Simulation summary

Crystal; Space group; Case; Theory; Result
PdGeS4; P2/m; -; vdW-DF-cx; volume 19.4 Å³ per atom
C3Si7; Imm2, orthorhombic; -; r2SCAN meta-GGA; "density 2.699 g/cm³; mean distance to the nearest neighbour 2.063 Å; lattice constant a 3.305 Å; lattice constant b 3.516 Å; lattice constant c 24.64 Å; mean distance from the C site to its 4 nearest neighbours 1.958 Å"
Co5Pd; P-3m1; -; MVS; magnetic moment 1.61 μB per atom
rhombohedral double perovskite Ba2BiTaO6; -; +2% biaxial strain parallel to (10-10); DFT (PBEsol); "lowest optical phonon at the zone centre (negative if imaginary) 56.62 cm⁻¹; mean electronic relative permittivity 5.710; long-wavelength refractive index (mean over directions) 2.390"